DFT results

crystal	space group	case	expt.	method	result
Cd3HgS4	R3m	(11-20) in-plane biaxial strain of +1%	-	DFT-HSE06	onset of strong absorption (10 per μm) 2.995 eV; reflectance at 589 nm 19.30 %; refractive index at 589 nm 2.517; extinction coefficient at 589 nm 0.326; refractive index at 193 nm 2.789; extinction coefficient at 193 nm 1.130
paratellurite (tellurium dioxide)	-	biaxially strained by +3% in the (001) plane, cell otherwise fixed	unstrained TeO2 (P41212): refractive index 2.35	SCAN+rVV10	onset of strong absorption (10 per μm) 3.550 eV; reflectance at 589 nm 18.03 %; refractive index at 589 nm 2.476; extinction coefficient at 589 nm 0.000; refractive index at 193 nm 1.769; extinction coefficient at 193 nm 1.292
NaF5	I41/amd	at 20 GPa	-	evGW0@PBEsol	onset of strong absorption (10 per μm) 1.567 eV; reflectance at 589 nm 86.00 %; refractive index at 589 nm 2.216; extinction coefficient at 589 nm 7.278; refractive index at 193 nm 0.255; extinction coefficient at 193 nm 0.519
CdGeMg2O4	Pmm2	cell parameters taken from CdSnMg2O4	-	r2SCAN+rVV10	onset of strong absorption (10 per μm) 1.899 eV; reflectance at 589 nm 20.10 %; refractive index at 589 nm 2.482; extinction coefficient at 589 nm 0.548; refractive index at 193 nm 1.927; extinction coefficient at 193 nm 0.997
gold(III) chloride	P21/c	(001) in-plane biaxial strain of +0.75%	-	evGW0@r2SCAN	onset of strong absorption (10 per μm) 3.910 eV; reflectance at 589 nm 12.68 %; refractive index at 589 nm 2.106; extinction coefficient at 589 nm 0.000; refractive index at 193 nm 2.320; extinction coefficient at 193 nm 1.515
MgGeP2	I-42d	+3% biaxial strain in the (001) plane	-	MGGAC	onset of strong absorption (10 per μm) 3.042 eV; reflectance at 589 nm 24.77 %; refractive index at 589 nm 2.982; extinction coefficient at 589 nm 0.000; refractive index at 193 nm 1.980; extinction coefficient at 193 nm 2.411
silane	C2/c	-	-	r2SCAN+D3(BJ)	onset of strong absorption (10 per μm) 7.223 eV; reflectance at 589 nm 5.795 %; refractive index at 589 nm 1.634; extinction coefficient at 589 nm 0.000; refractive index at 193 nm 2.089; extinction coefficient at 193 nm 0.000
Ba3As2S8	P-3m1	(0001) in-plane biaxial strain of +1.5%	-	DFT-PBEsol	onset of strong absorption (10 per μm) 2.863 eV; reflectance at 589 nm 23.12 %; refractive index at 589 nm 2.838; extinction coefficient at 589 nm 0.188; refractive index at 193 nm 2.022; extinction coefficient at 193 nm 2.125
Mg2SiS4	P-3m1	-	-	DFT-PBEsol	onset of strong absorption (10 per μm) 3.975 eV; reflectance at 589 nm 19.36 %; refractive index at 589 nm 2.571; extinction coefficient at 589 nm 0.000; refractive index at 193 nm 2.800; extinction coefficient at 193 nm 1.646
InGaAl4As4P2	Cm	-	-	DFT-HSE06	onset of strong absorption (10 per μm) 3.318 eV; reflectance at 589 nm 26.88 %; refractive index at 589 nm 3.153; extinction coefficient at 589 nm 0.005; refractive index at 193 nm 1.968; extinction coefficient at 193 nm 2.969
2H-YCuO2	-	(0001) in-plane biaxial strain of -3%	-	GW (G0W0 from r2SCAN)	onset of strong absorption (10 per μm) 3.784 eV; reflectance at 589 nm 13.87 %; refractive index at 589 nm 2.187; extinction coefficient at 589 nm 0.000; refractive index at 193 nm 1.806; extinction coefficient at 193 nm 0.382
B3 magnesium selenide	-	(001) in-plane biaxial strain of -1.5%	unstrained MgSe (rock salt, Fm-3m): refractive index 2.44 (at 589 nm)	DFT-r2SCAN	onset of strong absorption (10 per μm) 4.574 eV; reflectance at 589 nm 14.15 %; refractive index at 589 nm 2.206; extinction coefficient at 589 nm 0.000; refractive index at 193 nm 1.990; extinction coefficient at 193 nm 1.859
CuGa2AsSe2	I-4m2	-	-	DFT-r2SCAN	onset of strong absorption (10 per μm) 1.618 eV; reflectance at 589 nm 29.32 %; refractive index at 589 nm 3.224; extinction coefficient at 589 nm 0.635; refractive index at 193 nm 2.006; extinction coefficient at 193 nm 2.411
barium indate	C2/m	-	-	DFT-PBEsol	onset of strong absorption (10 per μm) 3.054 eV; reflectance at 589 nm 16.56 %; refractive index at 589 nm 2.358; extinction coefficient at 589 nm 0.164; refractive index at 193 nm 2.024; extinction coefficient at 193 nm 0.946
Ti4Co3IrBi4	P-43m	-	-	LDA+U	onset of strong absorption (10 per μm) 1.559 eV; reflectance at 589 nm 61.48 %; refractive index at 589 nm 5.320; extinction coefficient at 589 nm 3.912; refractive index at 193 nm 1.454; extinction coefficient at 193 nm 2.089
PbBi2HfO6	R3	-	-	DFT-r2SCAN	onset of strong absorption (10 per μm) 3.086 eV; reflectance at 589 nm 20.27 %; refractive index at 589 nm 2.638; extinction coefficient at 589 nm 0.000; refractive index at 193 nm 2.127; extinction coefficient at 193 nm 1.849
Bi2GeO5	Cmc21	-	-	DFT-r2SCAN	onset of strong absorption (10 per μm) 4.355 eV; reflectance at 589 nm 15.58 %; refractive index at 589 nm 2.304; extinction coefficient at 589 nm 0.000; refractive index at 193 nm 2.176; extinction coefficient at 193 nm 1.151
BaLi4Sb2	R-3m	sheared by +6.75% between the [0001] and [11-20] axes	-	HSE03	onset of strong absorption (10 per μm) 1.886 eV; reflectance at 589 nm 36.31 %; refractive index at 589 nm 3.739; extinction coefficient at 589 nm 1.013; refractive index at 193 nm 0.951; extinction coefficient at 193 nm 1.894
In4AlP4Sb	Imm2	at 1 GPa	-	DFT-r2SCAN	onset of strong absorption (10 per μm) 2.350 eV; reflectance at 589 nm 32.28 %; refractive index at 589 nm 3.602; refractive index at 193 nm 1.277; extinction coefficient at 193 nm 2.500
Mg2InSbO6	R3	+2% uniaxial strain along [0001], other dimensions held	-	DFT-HSE06	onset of strong absorption (10 per μm) 5.036 eV; reflectance at 589 nm 8.566 %; refractive index at 589 nm 1.828; extinction coefficient at 589 nm 0.000; refractive index at 193 nm 2.063; extinction coefficient at 193 nm 0.357
CsKO8BrCl	R3m	-	-	DFT-r2SCAN	onset of strong absorption (10 per μm) 5.684 eV; reflectance at 589 nm 6.168 %; refractive index at 589 nm 1.661; extinction coefficient at 589 nm 0.000; refractive index at 193 nm 1.631; extinction coefficient at 193 nm 0.639
BeAg2GeTe3S	P1	-	-	r2SCANh	onset of strong absorption (10 per μm) 2.038 eV; reflectance at 589 nm 38.47 %; refractive index at 589 nm 4.132; extinction coefficient at 589 nm 0.724; refractive index at 193 nm 2.085; extinction coefficient at 193 nm 2.042
lithium barium orthosilicate	I-42m	-	-	DFT-r2SCAN	onset of strong absorption (10 per μm) 6.671 eV; reflectance at 589 nm 7.541 %; refractive index at 589 nm 1.757; extinction coefficient at 589 nm 0.000; refractive index at 193 nm 2.173; extinction coefficient at 193 nm 0.078
AgRbSn2O3	R-3m	-	-	DFT-r2SCAN	onset of strong absorption (10 per μm) 2.205 eV; reflectance at 589 nm 24.66 %; refractive index at 589 nm 2.921; extinction coefficient at 589 nm 0.367; refractive index at 193 nm 1.640; extinction coefficient at 193 nm 0.835
LuScTa2N4O2	Fmm2	-	-	mBEEF	onset of strong absorption (10 per μm) 2.232 eV; reflectance at 589 nm 31.96 %; refractive index at 589 nm 3.570; extinction coefficient at 589 nm 0.320; refractive index at 193 nm 1.892; extinction coefficient at 193 nm 1.579
ScTiNO2	Imma	-	-	PBEsol0	onset of strong absorption (10 per μm) 2.898 eV; reflectance at 589 nm 24.11 %; refractive index at 589 nm 2.922; extinction coefficient at 589 nm 0.133; refractive index at 193 nm 2.381; extinction coefficient at 193 nm 1.495
HgMoF6	R-3m	-	-	rev-vdW-DF2	onset of strong absorption (10 per μm) 0.734 eV; reflectance at 589 nm 4.288 %; refractive index at 589 nm 1.522; extinction coefficient at 589 nm 0.000; refractive index at 193 nm 1.370; extinction coefficient at 193 nm 0.718
cesium hexachlororhenate	Fm-3m	-	-	DFT-r2SCAN	onset of strong absorption (10 per μm) 3.587 eV; reflectance at 589 nm 10.30 %; refractive index at 589 nm 1.945; extinction coefficient at 589 nm 0.000; refractive index at 193 nm 1.993; extinction coefficient at 193 nm 0.284
Mg2SnSiAs4	I-4	+2% biaxial strain in the (100) plane	-	DFT-r2SCAN	onset of strong absorption (10 per μm) 2.081 eV; reflectance at 589 nm 37.89 %; refractive index at 589 nm 4.133; extinction coefficient at 589 nm 0.521; refractive index at 193 nm 1.494; extinction coefficient at 193 nm 2.329
InSbSSe2	P3m1	+1% uniaxial strain along [11-20], other dimensions held	-	r2SCAN+rVV10	onset of strong absorption (10 per μm) 1.752 eV; reflectance at 589 nm 48.19 %; refractive index at 589 nm 4.585; extinction coefficient at 589 nm 2.051; refractive index at 193 nm 1.083; extinction coefficient at 193 nm 1.605
Cu2C2N2SeS	P3m1	-	-	DFT-HSE06	onset of strong absorption (10 per μm) 4.173 eV; reflectance at 589 nm 14.13 %; refractive index at 589 nm 2.205; extinction coefficient at 589 nm 0.000; refractive index at 193 nm 1.559; extinction coefficient at 193 nm 1.201
Bi3GaS3Te3	Pm	-	-	DFT-HSE06	onset of strong absorption (10 per μm) 2.128 eV; reflectance at 589 nm 43.09 %; refractive index at 589 nm 4.782; extinction coefficient at 589 nm 0.423; refractive index at 193 nm 0.932; extinction coefficient at 193 nm 1.849